B2 AlIr (No. 221) by PBEsol → bulk elastic modulus 248 GPa
Hf3N4 (R-3m) by PET-OMAD-S (machine-learned potential) → formation energy from the elements -1.74 eV/atom
SrAu4ZnIn (I-4m2) by HSE06 → formation energy from the elements -0.45 eV/atom
CuAgHgI4 (No. 82) by HSE06 → formation energy from the elements -0.49 eV/atom
Sr2CaMoO6 (No. 12) by r2SCAN → me* 1.07 m_e
BaMgCu2 (No. 166), at the lattice parameters of BaMgAu2 by LDA → density of states N(E) averaged over approximately EF ± 0.2 eV 0.549 states/eV per atom, average vF 5.260 10⁵ m/s
LaAuS2 (No. 12) by PBEsol → formation energy from the elements -1.32 eV/atom
Mg5PdIn (No. 123) by PET-OMat-S (machine-learned potential) → C44 30.65 GPa, Poisson's ratio (Voigt–Reuss–Hill average) 0.304, longitudinal acoustic velocity (polycrystalline average) 4.578 km s⁻¹, vt (polycrystal) 2.430 km s⁻¹, θD from the mean sound velocity 289.9 K
Hf2TiSe3Te3 (No. 156), at a pressure of 2 GPa by r²SCAN+D3(BJ) → volume per atom 25.4 Å³ per atom
TaNiP (P-6m2) by rSCAN → formation energy from the elements -0.76 eV/atom
Hf5ZrC2 (No. 12) by HSE06 → density of states N(E) averaged over approximately EF ± 0.4 eV 0.590 states/eV per atom, highest zone-center phonon frequency of the computed cell 611.5 cm^-1, mixing enthalpy with respect to Immm Zr3C and Immm Hf3C 7.127 meV/atom
GaAl5Sb5As (No. 8) by PBEsol → formation energy from the elements -0.15 eV/atom
MgLiCuZn (No. 216) by PBEsol → calculated electronic band gap 0.00 eV
SrNiCuSi (No. 160), at the lattice parameters of SrNiCuGa by HSE06 → density of states N(E) averaged over approximately EF ± 0.2 eV 0.404 states/eV per atom, average vF 6.286 10⁵ m/s
Ti5S2Se6Te2 (No. 156), ε_biax = +2% in the (0001) plane by r²SCAN+rVV10 → density of states N(E) averaged over approximately EF ± 0.4 eV 0.401 states/eV per atom, strain-induced change in total energy 6.941 meV/atom, direction-averaged in-plane stress σip (positive for tension) 2.403 GPa
TiSe (titanium(II) selenide) (No. 194), -0.5% uniaxial strain parallel to [0001] by PBEsol → lattice parameter a 3.364 Å, c lattice constant 6.727 Å, density 6.389 g cm⁻³, mean nearest-neighbour (NN) spacing 2.569 Å, distance from selenium to the closest atom in its first coordination shell 2.569 Å, longest Se–X distance (X = first-shell neighbor) 2.569 Å [measured: unstrained TiSe (NiAs type, P63/mmc): a = 3.572, c = 6.205 Å]